Simulation summary

| Formula | System | Method | Remark | Result |
|---|---|---|---|---|
| one Ta atom on free-standing monolayer 1H-MoTe2 with one Mo vacancy | - | RPBE on r2SCAN+rVV10 geometries | not checked against measurements; a trap on the path costs more to leave; leaving the opening costs more | out-of-plane migration barrier through the layer from the landing site 0.12 eV |
| Al(CH<sub>3</sub>CH(CH<sub>2</sub>)CH<sub>3</sub>)I adspecies on (111)-oriented Al<sub>3</sub>Sc ending in a mixed Al/Sc layer | - | r2SCAN+rVV10//rev-vdW-DF2 | the same calculation in rev-vdW-DF2 missed its lab check | ΔE<sub>f</sub> [Al(s), CH<sub>4</sub>(g), HI(g), H<sub>2</sub>(g) reference] 0.18 eV |
| amorphous In-Ga-Zn oxide (In:Ga:Zn = 1:4:1) | Ga atom (bonded to 5 O; to 4 O without the defect; 3.73 Å from the defect) at an O vacancy holding one H (charge -1; as H on metal; the missing O was bonded to 3 Ga; nearest metals Ga at 1.5 Å, Ga at 1.6 Å, Ga at 2.1 Å, Ga at 2.7 Å and Ga at 3.4 Å) | r2SCAN | such values missed their lab check; a learned potential made the glass; metals trap two of the electrons, and in HSE06 such forms are almost never as stable as charge +1 | gallium-71 quadrupolar coupling C_Q -19.7 MHz; EFG tensor asymmetry 0.88 |
| an adlayer of SiH on Co(0001) | 0.85 nm² cell | RPBE//rev-vdW-DF2 | not checked against measurements; lies above a mixture of thinner and denser layers in rev-vdW-DF2 | average formation energy per adsorbed species at 4.7 per square nanometre, relative to SiH<sub>4</sub> and H<sub>2</sub> in the gas phase -0.70 eV; average formation energy per adsorbed species at 7.1 per square nanometre, relative to SiH<sub>4</sub> and H<sub>2</sub> in the gas phase -0.71 eV; average formation energy per adsorbed species at 10.6 per square nanometre, relative to SiH<sub>4</sub> and H<sub>2</sub> in the gas phase -0.63 eV; average formation energy per adsorbed species at 16.5 per square nanometre, relative to SiH<sub>4</sub> and H<sub>2</sub> in the gas phase -0.06 eV |
| gas-phase reaction V(NEt2)4 + NH3 → V(NH2)(NEt2)3 + HNEt2 | - | ωB97M(2)//PBE0-D3(BJ) | not checked against measurements | enthalpy of reaction at 298 K 16.2 kJ mol⁻¹ |
| amorphous form of InGaZnO<sub>4</sub> | O atom (of a hydroxyl; neighbours Ga at 1.89 Å (which has 4 O), In at 2.25 Å (6 O); H at 0.984 Å; 0.98 Å from the defect) at interstitial H (charge -1; as a hydroxyl; nearest metals Ga at 2.5 Å, In at 2.7 Å, In at 2.9 Å, In at 2.9 Å and Zn at 3.0 Å) | HSE06 on r2SCAN geometries | such values missed their lab check; a learned potential made the glass; it may ionize in a larger cell; metals trap two of the electrons, and in HSE06 such forms are almost never as stable as charge +1; includes a lasting rearrangement of the glass | ¹⁷O quadrupole coupling constant (C_Q) -6.12 MHz; EFG tensor asymmetry 0.76 |
| gas-phase dissociative ionization e⁻ + CuH(acac) → Cu(acac) + H⁺ + 2 e⁻ | acac: acetylacetonato | PBE0-D3(BJ)//ωB97X-D3(BJ) | not checked against measurements | E<sub>th</sub> (thermochemical, 0 K) 15.58 eV |
| Ru (0001), bare | tetrakis(dimethylamido)hafnium adsorbed on a full inhibitor layer of benzotriazole (bound by benzotriazole → C6H5N3*; 1.9 per nm²), less one molecule per cell,, 1.57 nm² cell | transition-state theory on r2SCAN+rVV10 | not checked against measurements; with estimated vibrations | Arrhenius parameter E<sub>a</sub> of molecular desorption at 250 °C 2.70 eV; log10 of the desorption prefactor of the molecularly adsorbed species in s⁻¹ at 250 °C 23.6; log10(k<sub>des</sub>/s⁻¹) for molecular desorption at 150 °C -8.6; log10(k<sub>des</sub>/s⁻¹) for molecular desorption at 250 °C -2.4; log10(k<sub>des</sub>/s⁻¹) for molecular desorption at 350 °C 1.7 |
| Al vacancy in the terminating Al layer of C2/m Al<sub>8</sub>Mo<sub>3</sub>(201) | ideal cut, cell with β = 101° | PBEsol | the same calculation in r2SCAN missed its lab check on pure metals' adatoms; its lowest form is 2 × Al vacancy plus Al adatom; another, rearranged cut of this plane is lower; this ideal face wouldn't be stable in equilibrium | E<sub>m</sub> (∥ [0-10]) 0.47 eV; migration energy barrier E<sub>m</sub> along [0-10] with respect to the path's lowest metastable configuration 0.46 eV; migration barrier perpendicular to [0-10] 0.79 eV; energy of the saddle point for diffusion perpendicular to [0-10] with respect to the unreconstructed defect 0.78 eV |
| reaction SeO<sub>2</sub>Cl<sub>2</sub>(g) + e⁻ → SeO<sub>2</sub>Cl(g) + Cl⁻(g) | - | PBE0-D3(BJ)//ωB97X-D3(BJ) | not checked against measurements | E<sub>th</sub> (thermochemical, 0 K) -1.53 eV |
| transition state of the gas-phase reaction Ru(dmbd)(CO)2 + Si(NH2)4 → RuH(NHSi(NH2)3)(dmbd)(CO)2 | singlet path; second reactant: a molecular model of an amino group; surface modeled: silicon nitride; dmbd: 2,3-dimethylbutadiene | ωB97X-D3(BJ) | - | imaginary frequency magnitude 1022 1/cm; net charge of the first reactant fragment from Hirshfeld population analysis 0.21 e |
| otherwise H-covered Si(001) with a (2×1) reconstruction | reaction C2H4(g) → C2H4* (addition to dangling bonds; one C atom bonds to each site) at the two atoms of one dimer (bare Ge and bare Ge), 2.36 nm² cell | transition-state theory on ωB97M-V//r2SCAN+rVV10 with a CCSD(T) cluster correction | r2SCAN+rVV10 missed its lab check on barriers | common logarithm of the barrier-crossing frequency per free site, in s⁻¹, from the gas at 1 Torr and 400 °C 2.6; common logarithm of the barrier-crossing frequency per free site, in s⁻¹, from the gas at 1 Torr and 600 °C 2.4; common logarithm of the barrier-crossing frequency per free site, in s⁻¹, from the gas at 1 Torr and 800 °C 2.4; common logarithm of the barrier-crossing frequency per free site, in s⁻¹, from the gas at 1 Torr and 1000 °C 2.4; log10 of the rate coefficient in s⁻¹ for crossing the barrier out of the adsorbed state at 400 °C 9.0; log10 of the rate coefficient in s⁻¹ for crossing the barrier out of the adsorbed state at 600 °C 9.7 |